First-principles data

Calculations on the reaction Mo(cht)(CO)3 → Mo(cht)(CO)2* + CO* (Mo(cht)(CO)3 = tricarbonyl(cycloheptatriene)molybdenum) at a full inhibitor layer of trimethoxy(propyl)silane (bound by Si(nPr)(OMe)3 → SiC5H13O2* + CH2O* + ½ H2; 2.0 per nm²), less one molecule per cell, on bare Mo(110) slab (1.54 nm² cell) with rev-vdW-DF2//r²SCAN+rVV10 (remark: not checked against measurements; the inhibitors move aside, over an unknown barrier) yield a reaction energy with the products still adsorbed, referenced to the separated reactants of -5.34 eV.